compound & symmetry & system & functional & remark & result \\
\hline
Nb$_4$N$_3$ (niobium nitride) & I4/mmm & neutral vacant N site (Va$_{\mathrm{N}}$), energetically preferred site on the N sublattice, atom removed to a reservoir of elemental nitrogen & r2SCAN+rVV10 on rescaled r2SCAN geometries & not checked against measurements & defect formation energy 2.64 eV \\
CdTe (cadmium telluride) & F$\bar{4}$3m & Na interstitial at the Te-core 30° Shockley partial dislocation, Burgers vector 1/6⟨112⟩, line direction ⟨110⟩, glide plane (111), lowest-energy core found, one defect per 18.5 Å of line & DFT (r2SCAN) & this method missed its lab check in Si; includes the potential of a charged line, which depends on the cell & binding energy to the dislocation (positive if they attract, Fermi level 0.51 eV above the valence band) 0.79 eV; binding energy to the dislocation (positive if they attract, Fermi level 1.12 eV above the valence band) 0.79 eV \\
gas-phase oxidative addition Rh(C2H4)Cp + Cl2 → Rh(C2H4)CpCl2 & - & - & PW6B95-D3(BJ)//ωB97X-D3(BJ) & the same calculation in ωB97M-V missed its lab check on transition metals' reaction enthalpies & reaction enthalpy at 298 K -307.9 kJ/mol \\
amorphous GeSe2 & - & one N2 molecule & PBE0-D3(BJ) on r2SCAN+rVV10 geometries & not checked against measurements; a learned potential made the glass; in some cells counted from a lower form of the glass, or the top is approximate, as no saddle converged & barrier to diffusion (highest point of the easiest path through the glass, relative to the lowest site, median over 5 cells) 0.83 eV \\
Zn$_2$SnO$_4$ (P$_{4122}$) with a 3.12% Ge fraction on the Zn sublattice (7.7×10²⁰ cm⁻³) & - & periodically repeated neutral dopants, site with 6 O neighbors and point symmetry 2, r2SCAN lattice constants of the pristine host, no SOC & TASK on r2SCAN geometries & not checked against measurements; another form is close in energy, and other methods may prefer it & dopant scattering potential for electrons (rms matrix element times cell volume, between states 0.63 Å⁻¹ apart and 1.11 eV from the band edge) 140 eV Å³ \\
HfO$_2$($\bar{1}$11) (monoclinic, hydroxylated, 2.3 terminal OH nm⁻² + 2.3 bridging OH nm⁻²) & - & surface O atom (bonded to H and Hf, and to Hf of the adsorbate; 0.2 Å above the adsorbate-free surface's top heavy atom) beside intact adsorbed Hf(OtBu)4, areal coverage of 0.57 per square nanometer & HSE06 ΔSCF on r2SCAN+rVV10 geometries & its lab check passed, but had no case like this & core-level O 1s binding energy (from the vacuum level of the adsorbate-free surface, calibrated to one measured line) 536.79 eV; core-level O 1s binding-energy shift (relative to the substrate's own line) 1.59 eV \\
rutile TiO2 with 1 Bi for Ti and 1 Ta for Ti in 16 formula units & - & lowest arrangement found, stress-free, space group P1, the ideal rutile cell's axes a ≤ b & PBEsol on r2SCAN+rVV10 geometries & this method missed its lab check; the rutile cell can't hold a distortion that may lower it & optical permittivity along a 7.33; optical permittivity along b 7.33; optical permittivity along c 8.59 \\
bare Ag(111) surface & - & ordered monolayer of the phosphonic acid C11H26NO3P (R-PO(OH)2 → RPO3H* + ½ H2, R = 11-aminoundecyl) & rev-vdW-DF2 & this kind of calculation missed its lab check & packing density with the lowest energy per molecule (out of 3.47, 3.97 and 4.63) 3.97 molecules/nm² \\
gaseous ReO2Br & - & name: bromodioxorhenium & binary-encounter-Bethe (BEB) theory on G0W0 levels//ωB97X-D3(BJ) & not checked against measurements & total electron-impact ionization cross section at 70 eV 11.4 Å²; total electron-impact ionization cross section at 100 eV 11.3 Å²; total electron-impact ionization cross section at 200 eV 9.24 Å²; total electron-impact ionization cross section at 500 eV 5.57 Å²; total electron-impact ionization cross section at 1000 eV 3.42 Å² \\
N on O's site near the interface of amorphous SiO$_2$ on amorphous InGaZnO$_4$ (model 2) & - & 3.5 Å deep in a-InGaZnO$_4$, measured from interface 1 & DFT (r2SCAN) & one site in one model; one charge is only metastable; the glass itself may hold the carrier; includes a wider rearrangement of the stack; an unsure charge correction; the same calculation in HSE06 missed its lab check & transition level above valence band of amorphous InGaZnO4 (+5/+4) 1.64 eV; transition level above valence band of amorphous InGaZnO4 (+4/+3) 2.03 eV \\
gaseous InCl(OEt) & - & name: chloro(ethoxo)indium & binary-encounter-Bethe (BEB) theory on G0W0 levels//ωB97X-D3(BJ) & not checked against measurements & total electron-impact ionization cross section at 70 eV 15.5 Å²; total electron-impact ionization cross section at 100 eV 15.2 Å²; total electron-impact ionization cross section at 200 eV 12.3 Å²; total electron-impact ionization cross section at 500 eV 7.41 Å²; total electron-impact ionization cross section at 1000 eV 4.55 Å² \\
monoclinic (P21/c) Hf0.5Zr0.5O2 & - & clamped to the polar phase's (101) plane at +2% biaxial strain, in its own lowest orientation, one quasi-random Hf16Zr16O64 cell & DFT (r2SCAN) & not checked against measurements & energy relative to the polar Pca21 film 13.6 meV per formula unit \\
single Mg adatom at a densely packed step edge of Cu(100) & - & - & r2SCAN+rVV10 & - & energy at the step's foot relative to the terrace -0.480 eV \\
Si(100)-(2×1), with one NH2 and one H on each dimer, and every NH2 on the same side of the row & - & surface Si atom (bonded to N and Si, and to 2 O of the adsorbate; 0.9 Å below the adsorbate-free surface's top heavy atom) beside reacted RuO4 (split into ORu (on Si) and 3 × O (on Si)), coverage 0.85 per nm² & PBEsol ΔSCF on r2SCAN+rVV10 geometries & its lab check passed, but had no case like this; other products may be lower & core-level Si 2p3/2 binding energy (from the vacuum level of the adsorbate-free surface, calibrated to one measured line) 105.37 eV; core-level Si 2p3/2 binding-energy shift (relative to the substrate's own line) 1.98 eV \\
Ge(100)-(2×1):F with one F per dimer atom & - & etch step (*Ge)2(*GeF)GeF + H2O(g) → (*Ge)2GeF(OH) + *GeHF (H2O breaking the Ge-Ge dimer bond), A$_{cell}$ = 1.28 nm² & transition-state theory on rev-vdW-DF2//r2SCAN+rVV10 & r2SCAN+rVV10 missed its lab check on barriers & log10 of the rate of crossing the barrier in s⁻¹ (from the gas at 1 Torr, per free site, 25 °C) 1.7; log10 of the rate of crossing the barrier in s⁻¹ (from the gas at 1 Torr, per free site, 250 °C) 1.8; log10 of the rate of crossing the barrier in s⁻¹ (from the gas at 1 Torr, per free site, 600 °C) 2.1; log10 of the rate constant of crossing the barrier in s⁻¹ (from the adsorbed state, 25 °C) 2.4; log10 of the rate constant of crossing the barrier in s⁻¹ (from the adsorbed state, 250 °C) 6.6; log10 of the rate constant of crossing the barrier in s⁻¹ (from the adsorbed state, 600 °C) 8.9 \\
aqueous cleavage of the Si-N bond of Si(OSiH3)2(NH2)-NHSiH3 (a cluster model of silicon oxynitride) by HO2⁻ (keeping its O-O bond) & - & 3 additional explicit H₂O, etchant at 1 mol L⁻¹, associative reaction path & PBE0-D3(BJ)/SMD//B3LYP-D4 & this method missed its lab check; probably overstates the barrier, as another protonated group would leave first; ωB97M-V's Si-N barriers are far below those from measured etch rates & Gibbs energy barrier at 25 °C (largest rise from the reactants or any minimum reached first, even off the path) 42.8 kJ/mol; log10 of the Eyring rate per bond in s⁻¹ (25 °C, 1 mol/L of etchant) 5.3 \\